DFT results

With DFT-PBE, we obtain for the (101) surface of PtSi4 (P4/nbm) (5.4 Å film) a work function of 4.81 eV.

With DFT-PBEsol, we obtain for the (110) face of TiTaSi4 (F222) (4.1 Å film) a work function of 4.18 eV.

Calculations on the (100) face of B27 titanium monosilicide (9.7 Å film) with DFT-PBE yield a work function of 2.97 eV.

With DFT-PBE, we obtain for the (11-20) face of ω-titanium (9.0 Å film) a work function of 4.39 eV. Measurements on Ti (P63/mmc) find a work function of 4.3 eV.